Computed values

Q: What does hybrid DFT (HSE06) give for Pb_Sn in O6 Sn1 Ta2 in C2/c (1 in 4)?
A: The calculated largest energy gap near the Fermi level is 3.270 eV and the calculated gap between the highest occupied and lowest unoccupied levels is 3.270 eV.

Q: What does DFT (PBEsol) give for neutral Hf_V in Hf2 N5 Ti2 V1 in R-3m (40-atom cell, from the pure elements)?
A: The formation energy is -1.46 eV.

Task: estimate the DFT (PBEsol) result for BaCa3Se4 in Imma.
Answer: average volume per atom 28.1 Å³/atom

Q: What does hybrid DFT (HSE06) give for Sn1 Ti1 Zr1(001) surface in I4/mmm (7.8 Å film)?
A: The WF is 3.33 eV.

Task: estimate the hybrid DFT (HSE06) result for neutral V_La in Fe1 La2 Na1 O6 in R-3 (30-atom cell, from the pure elements) (remark: doubtful: it includes the strain energy of another functional's geometry).
Answer: formation energy 13.34 eV

Task: estimate the PET-OMat-S (machine-learned potential) result for Te_Se in Cd1 Hg1 Mg2 Se4 in I-42m (1 in 16).
Answer: ΔE_sub 0.55 eV

Q: What does DFT (r2SCAN) give for Fr4 Hf1 Te4(110) surface in I-42m (16.4 Å film)?
A: The γ_surf is 0.19 J/m2.

Task: estimate the hybrid DFT (HSE06) result for the (110) surface of Fe2Co in I4/mmm (5.9 Å film) (remark: doubtful: the cells may be in different spin or electronic states, so their differences needn't come from the stated change).
Answer: density of states within about 0.2 eV of the Fermi energy 0.355 states/eV per atom, spin polarisation of the electronic states near the Fermi level -39.08 % and largest atomic spin magnetic moment 3.262 μ_B

Task: estimate the SevenNet-l3i5 (machine-learned potential) result for a neutral O vacancy (site 2 of 7) in Na2S2O7 in P-1 (44-atom cell, from the pure elements).
Answer: formation energy 2.25 eV

Measurements on C6 Cr23 (Fm-3m) find a formation enthalpy of -0.13 eV/atom (298 K).
Q: What does hybrid DFT (HSE06) give for C6 Cr23 in Fm-3m?
A: The formation energy from the elements is 0.78 eV per atom.

Q: What does hybrid DFT (HSE06) give for the (110) surface of Ta4Rh5In in P4/mmm (8.1 Å film) (remark: doubtful: it includes the strain energy of another functional's geometry)?
A: The γ_surf is 2.47 J/m2.

Task: estimate the DFT (LDA) result for S substituting for N (site 4 of 8) in Y3Sc5N8 in Cm (1 in 16) (remark: doubtful: it includes the strain energy of another functional's geometry).
Answer: ΔE_sub 1.00 eV

Q: What does hybrid DFT (HSE06) give for Ir1 Pt1 Te6(10-10) surface in R-3 (9.4 Å film) (remark: doubtful: it includes the strain energy of another functional's geometry)?
A: The γ_surf is 0.49 J/m2.

Task: estimate the hybrid DFT (HSE06) result for Ag2 Sb1 Se1 Te2(010) surface in Cmc2_1 (10.8 Å film) (remark: doubtful: it includes the strain energy of another functional's geometry).
Answer: γ_surf 0.03 J/m2

Task: estimate the r2SCAN+D3(BJ) result for a sheet of In3Ga3S2Te4 in Cm (1 layer).
Answer: formation energy from the elements -0.43 eV per atom

Task: estimate the DFT (r2SCAN) result for a neutral Ge-on-Pd antisite in SrPdRhGe2 in I-4m2 (25-atom cell).
Answer: density of states within about 0.4 eV of the Fermi energy 0.507 states/eV per atom